When a Si atom (in Cl3Si; bonded to 3 Cl, and to Si of the surface) of the adsorbed product of the step Si-H* + SiCl4 → Si-SiCl3* + HCl on Si₀.₅Ge₀.₅(100)-(2×1) slab whose dimer atoms each carry one H (adsorbed at a surface density of 0.82 × 10¹⁴ per cm²) is calculated with r²SCAN+rVV10 (remark: one random arrangement of the alloy; the product may have lower forms), the bonded Si–Cl distance is 2.05 Å, the bond length from adsorbate Si to surface Si is 2.32 Å and the height relative to the topmost heavy atom of the surface before adsorption is 2.2 Å.